L21 AlCo<sub>2</sub>V (110) surface, 8.0 Å film by DFT (PBEsol) -> mean NN distance 2.357 Å, slab thickness between the outermost nuclei 6.364 Å, min. internuclear distance 2.273 Å
SnGeO<sub>4</sub> (010) surface (space group Cmmm), 6.6 Å film by DFT (PBE) -> mean NN distance 1.946 Å, slab thickness between the outermost nuclei 6.098 Å, min. internuclear distance 1.855 Å
HfSnS2Se2 (space group P2/m), sheet, 2 layers by PBE+D3(BJ) -> mean NN distance 2.603 Å, out-of-plane distance between the outermost atoms 9.331 Å, average layer spacing d<sub>avg</sub> 6.040 Å
NaCl-type AlAs (001) surface, 13.1 Å film by DFT (r2SCAN) -> mean NN distance 2.579 Å, slab thickness between the outermost nuclei 10.71 Å, min. internuclear distance 2.541 Å